| formula | space group | case | method | result |
|---|---|---|---|---|
| (110)-oriented AlF₃ surface | Cmcm | terminated by a half layer of Al₂F₂ over 4 F | r2SCAN | surface energy γ 0.6 J m-2 |
| fergusonite YTaO₄ | C2/c | Y self-interstitial (Yᵢ) | r²SCAN with HSE06 band edges | unpaired electron number in the q = -3 state 0.00 |